First-principles data

Calculations on S_Te in rhombohedral Sc2 Se1 Te1 (space group R3m, rhombohedral) (1 in 7) with r2SCAN+SOC (remark: doubtful: it includes the strain energy of another functional's geometry) yield a substitution energy of -0.97 eV.
Calculations on P_As (site 3 of 5) in monoclinic Al4 As5 In4 Sb3 (space group Cm, monoclinic) (1 in 10) with DFT-r2SCAN yield a substitution energy of 0.00 eV.
With WC, we obtain for N_S (site 5 of 6) in trigonal Cd3 Hg1 S6 Zn2 (space group P3m1, trigonal) (1 in 18) a calculated widest gap near the Fermi level of 0.852 eV and a calculated gap between filled and empty levels of 0.000 eV.
Calculations on monoclinic Bi1 Fe1 O6 Pb2(010) surface (space group C2/m, monoclinic) (11.3 Å film) with DFT-r2SCAN (remark: not the ground state) yield a largest spin moment on one atom of 2.330 μB.
With PET-MAD-S 1.6+D3(BJ) (machine-learned potential), we obtain for trigonal C1 F2 Y2 (space group P3̄m1, trigonal) a volume of 14.7 Å³ per atom.
Calculations on V_Pt (q = 0) in rhombohedral Ga1 Mg2 O6 Pt1 (space group R3, rhombohedral) (40-atom cell) with optB88-vdW yield a density of states within about 0.4 eV of the Fermi level of 0.471 states/eV per atom.
With DFT-r2SCAN, we obtain for tetragonal Co1 Ti4 Zn3(110) surface (space group P4/mmm, tetragonal) (10.7 Å film) (remark: doubtful) a work function of 4.21 eV.
Calculations on V_La (q = 0) (next to 6 Se) in trigonal La3 S1 Se2 (space group P3̄m1, trigonal) (24-atom cell) with DFT-PBEsol yield a density of states within about 0.4 eV of the Fermi level of 0.482 states/eV per atom.